DFT results

At the r2SCAN+rVV10 level, the etch step *AlF2 + *O + HF(g) + H2O(g) → *AlF2-F + *O-H + H2O(g), where F is shared with Al (HF splitting its H-F bond over AlF2 and O, with H2O as the proton's relay) on amorphous Al2O3 with 7.2 F per nm² (at a site with one Al that starts bonded to F at 1.65, F at 1.72, O at 1.79 and O at 1.82 Å, 1.11 nm² cell) (remark: one patch of a glass that a learned potential made; one site of one small amorphous model; other bonds change too; the surface is metastable, as it has a lower form) shows a length of the newly formed Al–F bond in the product of 1.76 angstrom and a length of the newly formed O–H bond in the product of 0.98 angstrom.